F/H-terminated GaN(10-10) (F on every top Ga, H on every top N) with 1.0 HF nm⁻² adsorbed, surface area of 0.99 nm² per cell | r2SCAN+rVV10 | vacuum-level shift ΔE_vac from the unmodified surface, with the slab-interior potential as reference: 0.07 eV
restructured a-SiO2 terminated by free OH after adsorption of 5.5 HF molecules per nm², surface area of 1.45 nm² per cell | RPBE//r2SCAN+rVV10 (remark: a rebuilt layer, which a real surface needn't reach; one patch of a glass that a learned potential made) | vacuum-level shift ΔE_vac from the unmodified surface, with the slab-interior potential as reference: 0.55 eV
β-Si3N4(0001) with 6.0 OH and 6.0 NH per nm², after replacing 6.0 OH per nm² by Br, surface area of 1.50 nm² per cell | HSE06//r2SCAN+rVV10 (remark: the starting surface has a lower form) | vacuum-level shift ΔE_vac from the unmodified surface, with the slab-interior potential as reference: -0.16 eV
Ge(100)-(2×1) whose dimer atoms each bear one Cl, after 1.6 O per nm² have adsorbed, surface area of 1.28 nm² per cell | RPBE//r2SCAN+rVV10 (remark: a rebuilt layer, which a real surface needn't reach; r2SCAN+rVV10 missed its lab check on level shifts) | vacuum-level shift ΔE_vac from the unmodified surface, with the slab-interior potential as reference: 0.10 eV